DFT results

B2GP-PLYP-D3(BJ)//ωB97X-D3(BJ) gives the gas-phase ion-pair formation e⁻ + Ni(C2Me2)(CO)3 → Ni(C2Me2)(CO)2⁻ + CO⁺ + e⁻ (C2Me2: 2-butyne) (remark: not checked against measurements; the double hybrid and the other functionals disagree) a thermochemical threshold energy at 0 K of 15.35 eV. ωB97M-V//ωB97X-D3(BJ) gives the gas-phase ion-pair formation e⁻ + Ir(thd) → Ir⁻ + thd⁺ (rearranged) + e⁻ (thd: 2,2,6,6-tetramethyl-3,5-heptanedionato) (remark: not checked against measurements) a thermochemical threshold energy at 0 K of 7.84 eV.